Calculated properties

MoSi2-type Au2Al (I4/mmm), at 16 GPa by PBE+D3(BJ)-ATM → density of states within about 0.2 eV of the Fermi energy 0.222 states/eV per atom, average Fermi velocity 11.73 10⁵ m/s
hexagonal close-packed tantalum by r2SCAN → density of states within about 0.2 eV of the Fermi energy 1.290 states/eV per atom